DFT results

We ran PBEsol on HSE06 geometries on Al on Hf's site next to Ta on Hf's site in HfO2 (Pca21) (charge +1, spin 1/2, about C1 symmetry, nucleus: Hf with 7 O at 2.02 to 2.46 Å, 2.46 Å from the atom with the most spin) (remark: the electron may be partly the host's own) and found that its spin density integrated over the atom's Voronoi cell is -0.005 electrons.

We ran transition-state theory on rev-vdW-DF2//r2SCAN+rVV10 on the etch step (*Ge)SiH(OH)2 → *GeH + Si(OH)2(g) (Si(OH)2 leaving) on H-covered Ge(111) with one adatom bound to each topmost Ge (cell area 1.25 nm²) (remark: r2SCAN+rVV10 missed its lab check on barriers; the group first parts from its back bond) and found that its decadic logarithm of the rate coefficient in s⁻¹ for passage over the barrier at 25 °C is -18.0, its decadic logarithm of the rate coefficient in s⁻¹ for passage over the barrier at 250 °C is -4.7 and its decadic logarithm of the rate coefficient in s⁻¹ for passage over the barrier at 600 °C is 2.5.

We ran ωB97M-V/SMD//B3LYP-D4 with no outer waters on the aqueous conversion of [Cu(C2H4NO2)(H2O)] (distorted T-shaped, singlet, ligand bound by 1 O on N and 1 carbonyl O, protonated at amide N) to [Cu(C2H4NO2)(H2O)] (linear, singlet, ligand bound by 1 amide N, protonated at O on N) (ligand, in any protonation state: acetohydroxamate) (remark: not checked against measurements) and found that its standard-state Gibbs free energy change (25 °C) is -3.4 kJ/mol.

When the nitrogen-vacancy–fluorine complex near the interface of Si<sub>3</sub>N<sub>4</sub>-capped polar GaN (1.4 Å from the Si<sub>3</sub>N<sub>4</sub>/Ga-face GaN(0001) interface (interface 1), on the GaN side) is calculated with hybrid DFT (HSE06) (remark: one site in one model; a lower state of another sort isn't counted; not checked against measurements), the energy released on binding a free F atom with the Fermi level at the bottom of the GaN conduction band is 4.30 eV.

We ran hybrid DFT (HSE06) on amorphous InGaZnO<sub>4</sub> containing an F_i defect (mean over 3 sites with 1 In + 3 Zn around the defect's anion) (remark: a learned potential made the glass; not checked against measurements; a lower hop is often missed; one hop doesn't show how mobile it is) and found that its minimum E<sub>a</sub> for a single F hop (q = -1) is 1.54 eV.

When the HCHO* → HCO* + H* step on the (0001) facet of Ru precovered with 1.3 DMBD per nm² (1.59 nm² cell, dmbd: 2,3-dimethylbutadiene) is calculated with harmonic transition-state theory on r2SCAN+rVV10//rev-vdW-DF2 (remark: the same calculation in rev-vdW-DF2 missed its lab check on clean surfaces' barriers; an adsorbed state may be short-lived), the log10 of the site-normalized backward rate constant in s⁻¹ at unit coverages, 300 °C is 8.9.

When perovskite BaZrO3 with 1 Ga for Zr and 1 F for O in 8 formula units (lowest arrangement found, stress-free, space group P1, pseudocubic axes a ≤ b ≤ c, single domain at 0 K and fixed strain) is calculated with DFT (PBEsol) (remark: the same calculation in r2SCAN+rVV10 missed its lab check; functionals disagree on whether it's polar; the cell is polar, so this may be a frozen ferroelectric's response; its symmetry isn't settled), the average static permittivity ⟨ε<sub>s</sub>⟩ is 46.8, the a-axis static dielectric constant is 45.0, the static permittivity ε<sub>b</sub> is 45.1 and the static permittivity ε<sub>c</sub> is 50.4.

When an O atom (bonded to 2 Ga and 2 Zn; 2.88 Å from the defect) at an O vacancy (charge 0; the missing O was bonded to 1 Ga and 2 Zn; nearest metals Zn at 1.6 Å, Zn at 1.6 Å, Ga at 1.6 Å, Zn at 3.2 Å and Zn at 3.4 Å) in amorphous Ga-Zn-O with Ga:Zn = 1:5 is calculated with HSE06 on r2SCAN geometries (remark: such values missed their lab check; a learned potential made the glass; the sign means little, as η is near 1), the electric quadrupole coupling constant C_Q of the O-17 nucleus is 4.03 MHz.